Q: What does r²SCAN+U give for orthorhombic Ba2NiO5Zn (Amm2)?
A: The mass loss as O2 in the first decomposition step is 3.3 %.

Q: What does r²SCAN+U give for tetragonal BaCuLaO6Ti (P4/mmm)?
A: The mass loss as O2 in the first decomposition step is 1.7 %.